DFT results

formula, space group, system, functional, remark, result, measured
gamma-Mg2GeO4, -, "Bi-on-Ge substitution, site fraction 1/8", HSE06, -, calculated max. energy gap near E_F 1.919 eV; calculated E_gap (HOMO-LUMO) 1.415 eV; net spin magnetization integrated over the cell 1 Bohr magnetons; largest atomic spin magnetic moment 0.174 Bohr magnetons, "Mg2GeO4 (spinel, Fd-3m): optical gap = 5.1 eV (film, spectroscopic ellipsometry)"
VCr5Pd2, P-4m2, -, PBEsol, -, atomic volume 12.3 Å³/atom, -
In3GaAl3P7, Cm, "neutral P vacancy (site 7 of 7), supercell of 42 atoms", LDA, -, calculated max. energy gap near E_F 0.208 eV; calculated E_gap (HOMO-LUMO) 0.000 eV, -
CuZnCr4S8, I-4m2, -, PBEsol, -, unit-cell edge length a 6.913 Å; unit-cell parameter c 9.778 Å, -
NbV2C, Cmcm, "(010) surface plane, 4.4 Å thin film", vdW-DF3-opt1, -, work function Φ 4.06 eV, -
ordered MnAl0.5Ga2.5, C222, -, PBEsol, -, density of electronic states g(E) within roughly 0.4 eV on either side of the Fermi level 0.442 states/eV per atom; spin polarisation near the Fermi level 28.93 %; Hill-averaged shear modulus G_H 46.43 GPa; polycrystalline Young's modulus (Hill) 122.5 GPa; highest zone-center phonon frequency of the computed cell 329.7 cm^-1; largest atomic spin magnetic moment 2.050 Bohr magnetons, -
Sr2Zn3O5, -, "(010) surface slab, ≈8-Å-thick layer with the outermost Zn substituted by Hg, indices in the ordered crystal's lattice basis", PBEsol, -, electron affinity χ 3.90 eV, -
SrZn2F6, C2/m, -, r2SCAN, doubtful, hole effective mass m_h* harmonically averaged over directions 5.398 m₀, -
Pt2Al, Fm-3m, "Ir-on-Pt substitution, site fraction 1/16", HSE06, -, ΔE_sub 1.16 eV, -
MgZn5O6, C2/m, -, r²SCAN+D4, -, calculated E_g^dir 2.024 eV, -
Nb2IrAl3, -, "(10-10) surface slab, ≈9-Å-thick layer with the outermost Al substituted by Ga, indices in the ordered crystal's lattice basis", PBEsol, -, average nearest-neighbour interatomic distance 2.597 Å; out-of-plane distance between the outermost atoms 7.718 Å; distance from a substituent to the closest unsubstituted atom of the slab 2.513 Å, -
Pd4Cu3Sn2, C2/m, "neutral Pd vacancy (next to 4 Cu, 4 Pd and 4 Sn), 36-atom cell, from the pure elements", r²SCAN+D3(BJ)-ATM, -, E_form 1.26 eV, -
BaMgCu2Si2, P-3m1, -, HSE06, -, bulk elastic modulus 67 GPa, -
Pt2Au2Cu3, P-1, -, vdW-DF3-opt1, -, density of electronic states g(E) within roughly 0.2 eV on either side of the Fermi level 0.392 states/eV per atom, -
ordered Ca5N2Se1.5S0.5, P1, -, HSE06, -, ΔE_f -1.34 eV/atom, -
c-Zr3N4, I-43d, "Cu-on-Zr substitution, dopant: Cu, 8.33%", HSE06, -, calculated max. energy gap near E_F 0.579 eV; calculated E_gap (HOMO-LUMO) 0.000 eV, "undoped Zr3N4 (cubic (c-Zr3N4), I-43d): band gap = 1.6 eV"
perovskite RbCaH3, -, "Y-on-Ca substitution, dopant: Y, 7.14%", HLE17, doubtful, net spin magnetization integrated over the cell 1 Bohr magnetons, -
Sr3In8Sn3, C2/m, "neutral Sn vacancy (12-fold site), supercell of 28 atoms", PBEsol, -, average outward breathing displacement of the defect's nearest neighbours -0.045 Å; maximum atomic displacement in the host lattice 0.125 Å, -
Ge2PtS2Te2, C2/m, "ultrathin sheet, layer count 3", LDA, -, calculated E_gap 0.40 eV, -
Na2YScSe4, P2/m, -, HISS, -, bulk elastic modulus 45 GPa, -
Hf3Ti2C2N3, R-3m, -, r2SCAN, -, unit-cell edge length a 3.162 Å; unit-cell parameter c 38.56 Å, -
Pb3SSe2, P-3m1, "(11-20) surface plane, 6.4 Å thin film", r2SCAN, -, surface formation energy 0.60 J/m2, -
AlNbO4, I4_1md, -, SevenNet-0 (machine-learned potential), -, ΔE_f -2.73 eV/atom, -
Ti3Zn3N, Fd-3m, "P-on-N substitution, site fraction 1/4", PBEsol, -, ΔE_sub 1.99 eV, -